Simulation summary

We ran Boltzmann equation in PET-MAD, on a structure that the potential relaxed and DFT didn't on Pb3O4 (P42/mbc) (temperature: 300) and found that its mean LTC at room temperature (phonon Boltzmann equation, machine-learned force field) is 1.75 W/(m·K), its lattice contribution to the thermal conductivity at room temperature, maximum over all directions (Boltzmann transport, machine-learnt potential) is 2.02 W/(m·K), its lattice thermal conductivity along the least conductive direction at room temperature (BTE, machine-learned potential) is 1.61 W/(m·K), its anisotropy factor κ<sub>lat</sub>(max)/κ<sub>lat</sub>(min) at room temperature from the BTE with MLIP force constants is 1.26, its orientation-averaged phonon thermal conductivity at room temperature excluding phonon-isotope scattering (BTE with MLIP force constants) is 1.76 W/(m·K) and its average phonon linewidth-to-frequency ratio at room temperature from the Boltzmann transport equation with a machine-learned interatomic potential is 4.50 %.
When Bi2GaAsTe6 (P3m1) is calculated with DFT-HSE06 (remark: without spin-orbit coupling), the calculated band-gap energy is 0.59 eV.
When TaW<sub>3</sub>Si<sub>8</sub> (P4/mmm) is calculated with r2SCAN, with independent particles, the imaginary refractive index k of the film at 365 nm is 2.28 and the optical constant n of the film at a wavelength of 365 nm is 4.23.
We ran Boltzmann equation in PET-MAD, on a structure that the potential relaxed and DFT didn't on Cs6BaF8 (Fm-3m) (temperature: 300) and found that its average phonon linewidth-to-frequency ratio at room temperature from the Boltzmann transport equation with a machine-learned interatomic potential is 15.05 %.